Calculations on HfOZr$_{2}$ in No. 52 with r²SCAN yield an ε″ (interband, 0.5 eV) of 29, an ε″ (interband, 0.75 eV) of 25, an ε″ (interband, 1 eV) of 28, an ε″ (interband, 1.25 eV) of 28, an ε″ (interband, 1.5 eV) of 25 and an ε″ (interband, 2 eV) of 20.
Calculations on AgIn$_{3}$Sn$_{2}$ in No. 65 with r²SCAN yield an ε″ (interband, 3 eV) of 5.8 and an ε″ (interband, 5 eV) of 1.6.